When a surface O atom (bonded to Si, and to Ta of the adsorbate; 1.1 Å below the adsorbate-free surface's top heavy atom) beside reacted TaCl5 (inserted into a surface Si-O bond) on dried a-SiO2 slab with a free OH coverage of 1.4 nm⁻² and strained Si exposed at the surface (coverage 0.69 per nm²) is calculated with r2SCAN+rVV10 (remark: one small patch, and a learned potential made the glass; the surface is metastable, as it has a lower form; other products may be lower), the oxygen–silicon bond length is 1.62 Å and the O–Ta bond length to the adsorbate is 1.92 Å.